DFT results

crystal; symmetry; theory; spontaneous electric polarisation (P_s) [μC/cm²]
WOSCl; C2; r2SCAN+rVV10, at 0 K, by one route; 25.5